DFT results

PBEsol predicts that intermetallic Hf₂TaMo₃ (space group Cmm2) has a lowest Γ-point phonon frequency excluding acoustic modes (imaginary reported as negative) of 44.69 cm-1, an EPC constant λ of 1.002 and an electronic MFP λ_e (T = 300 K) of 3.607 nm.
r2SCAN predicts that MgMnCr₄Se₈ (magnesium manganese chromium selenide) (space group F4̄3m) has a cell parameter a of 10.69 Å, a density of 5.002 g/cm^3 and an average nearest-neighbor distance of 2.532 Å.
HSE06 predicts that Sc₆O (scandium oxide) (space group P3̄1m) (at 1 GPa) has a theoretical bandgap of 0.0 eV.
PET-OMat-S (machine-learned potential) predicts that Mo2WRu3Ni6 (space group C2/m) (-3.6% biaxial strain in the (001) plane) has a volume per atom of 12 A^3/atom.